LDA (VWN) predicts that Ti2WNi (Fm-3m) (+0.5% [001] uniaxial strain) has a density of states within about 0.2 eV of the Fermi level of 0.516 states/eV per atom and a mean Fermi velocity of 3.049 10⁵ m/s.

MS1 gives Pb5Ge2Si3 (R3m) (on the lattice of Sn5Ge2Si3) (remark: doubtful) a density of states within about 0.2 eV of the Fermi level of 0.266 states/eV per atom.